First-principles data

## Zn2AgMg (space group I4/mmm)
PET-MAD-S 1.6 (machine-learned potential) results
formation enthalpy: -0.1 eV/atom

## Al5P2AsN2 (space group I-4m2), at 3 GPa
r2SCAN+D4 results
lowest zone-center optical phonon frequency (negative if imaginary): 82.04 cm⁻¹
⟨ε∞⟩: 7.087
n∞ (orientational average): 2.662

## Sn3Zn2LiTi6 (space group C2/m)
HSE06 results
formation enthalpy: -0.3 eV/atom

## Sr2NCl (space group P63/mmc), in the unit cell of Ca2NCl
DD-RSH-CAM results
calculated minimum direct band gap: 3.244 eV

## Sc3TiBi2P2 (space group P3m1)
r2SCAN results
formation enthalpy: -1.1 eV/atom

## SrIrGe3 (space group I4mm)
PBEsol results
e-ph resistivity at room temperature (I ∥ ab): 29.34 micro-ohm cm
phonon-limited resistivity along the c axis at room temperature: 19.75 micro-ohm cm
electron-phonon coupling parameter: 0.366
electronic MFP λe (T = 300 K): 8.783 nm

## Cd2MgF6 (space group P-31m)
PET-MAD-S 1.6+D3(BJ) (machine-learned potential) results
lowest zone-center optical phonon frequency (negative if imaginary): -51.19 cm⁻¹

## In3AsS3 (space group Cm), +4.5% uniaxial strain along [001]
HSE06 results
lattice parameter along the a axis: 13.71 Å
lattice parameter b: 4.043 Å
c: 7.489 Å
mass per unit volume: 4.182 g/cc
average nearest-neighbour interatomic distance: 2.478 Å
shortest bond length from In to its first coordination sphere: 2.398 Å